Mg5Sc3 (I4/mmm), neutral Sc vacancy (14-fold site), 32-atom cell, Mg-rich by DFT (PBEsol) => formation energy 1.09 eV
rock salt yttrium monotelluride by optPBE-vdW => Poisson's ratio (Hill average) 0.347, longitudinal speed of sound in a polycrystal 3.846 km/s, transverse speed of sound in a polycrystal 1.863 km/s, elastic Debye temperature 201.3 K
orthorhombic RhCr (Cmmm, orthorhombic) by r2SCAN meta-GGA => formation energy 0.08 eV per atom
rhombohedral Bi6AuPd3Sb2 (R-3, rhombohedral) by AM05 => density of states within about 0.4 eV of the Fermi level 0.454 states/eV per atom